Simulation summary

the reaction Hf(CH3O)(MeCp)2N* → Hf(CH3O)(MeCp)2* + N* on Hf/N-terminated HfN(100)
functional: rev-vdW-DF2
Hf-N bond length in the transition state (breaking bond): 3.21 Å
imaginary frequency of the transition state (magnitude, rigid slab): 16 1/cm
total net Bader charge of the adsorbed species in the TS geometry: -1.72 e
ZPVE correction to the forward barrier height: -0.06 eV